First-principles data

Formula, Symmetry, Theory, E_f [eV/atom]
Bi4P2Se3, #164, DFT-LDA, -0.11
ZnSc2SnN4, #82, RPA@r²SCAN, -0.87
Ag8CuNi, Cmmm, DFT (PBEsol), 0.07
Zr2Ta2SiGe, #63, PET-MAD-S 1.6 (machine-learned potential), -0.73
Sr2TeBr2, #166, rVV10, -2.14
HfZrRh2P2, #160, DFT-LDA, -1.08
ScInO3, Pna21, r2SCAN meta-GGA, -2.79
Ti2Ru2C3, C2/m, MACE-MPA-0 (machine-learned potential), -0.37
Y4Au3Zn, #123, vdW-DF3-opt1, -0.78
W2RuNi, P4/mmm, RPA@r²SCAN, 0.05
Sc4PS4, #87, HSE06 hybrid DFT, -1.99
Zr3TiAg2Cu2, I4mm, r2SCAN meta-GGA, -0.09
MnPd5, #65, MACE-MPA-0 (machine-learned potential), -0.18
Ga4B2PSb5, #156, MACE-MPA-0 (machine-learned potential), 0.09
CoRhPt4Al6, I4/mmm, DFT (PBEsol), -0.90
YGaO2S, #99, r2SCAN meta-GGA, -2.60
Fe6Al3VSi2, #65, DFT (PBEsol), -0.55
Ac4Se3STe2, #8, r2SCAN meta-GGA, -2.26
ordered Sn0.2Ge0.1Si0.7, #160, DFT (PBEsol), 0.11
YCuMnGe2, I-4m2, r²SCAN+rVV10, -0.59
ordered Mg0.5Cd0.5Se, #59, DFT-LDA, -0.86
Sc2Pt4ZnCd, #65, rMS-RPBEl, -0.91
TiRu7, #187, HSE06 hybrid DFT, -0.02
ZrTeSe4, C2/m, PET-OMat-S+D3(BJ) (machine-learned potential), -0.66
Y3Al2InN6, #12, PET-MAD-S 1.6 (machine-learned potential), -1.24
CdTl4Sb4Se, #160, DFT (PBEsol), 0.06
NiSiP, #216, DFT (PBEsol), -0.26
Zn2N, Pnnm, HSE06 hybrid DFT, 0.38
In2Sb2Te3SSe2, #6, PET-OMat-S+D3(BJ) (machine-learned potential), -0.15
Sr4P2BrI, #166, r2SCAN meta-GGA, -1.81
KHI2, #194, DFT (PBEsol), -0.88
Zn2TiSnO6, #146, RPA@r²SCAN, -2.20